DFT results

EAM (force field) predicts that NiAl2 in P-3m1 (remark: doubtful: it relaxed to a cell whose proportions differ from the given one's by over 8%) has an atomic volume of 14.8 Å3/atom.